DFT results

Formula  Symmetry  System  Functional  Remark  Result
CSc2Se  R3m  (11-20)-oriented surface, 11.4 Å film  PET-OMAD-S (machine-learned potential)  -  surface energy -0.03 J/m^2
Ti  -  (10-10) slab, about 13 Å thick, with Ag for the outermost Ti  PBE  -  E_vac − E_F 4.32 eV
CoGeNiSi  P21  (001)-oriented surface, 13.6 Å film  r2SCAN+rVV10  -  D(E) averaged from about 0.2 eV below to about 0.2 eV above E_F 0.447 states/eV per atom
Au5Sn  R32  neutral Au vacancy (next to 9 Au and 3 Sn), 24-atom cell, Au-rich  PET-OMat-S (machine-learned potential)  -  ΔE_f 0.17 eV
HfO8TiZr2  P-42m  -  HSE06  doubtful: it includes the strain energy of another functional's geometry  Zr3TiO8–Hf3TiO8 mixing energy (P-43m endmembers as reference) 0.537 meV per atom
Cl4FeLi2  Cmmm  neutral Cl-on-Li antisite, 28-atom cell, from the pure elements  PBEsol  -  ΔE_f 3.79 eV
CrMoO6  Pmc21  -  PBE+U  doubtful  hole eff. mass (directional harmonic avg.) 4.375 m_e
Co3NiSi8  Pm-3m  Sn substituting for Si, 1 in 16  SCAN  -  D(E) averaged from about 0.4 eV below to about 0.4 eV above E_F 0.238 states/eV per atom
N2TiZr  Pmmn  -  revPBE  doubtful: it includes the strain energy of another functional's geometry  E_form -1.67 eV/atom
InN3Sc2  -  (001) slab, about 10 Å thick ({110} on the underlying cubic axes), with Al for the outermost Sc  PBEsol  -  E_vac − E_CBM 4.82 eV
BiSbSeTe2  P2/m  ultrathin sheet, 2 layers  optB88-vdW  -  E_vac − E_CBM 4.62 eV
MoSe2Te2W  P-6m2  neutral Se-site vacancy, 24-atom cell  r2SCANh  -  calculated largest gap near E_F 0.713 eV; calculated energy separation between the highest filled and lowest empty states 0.713 eV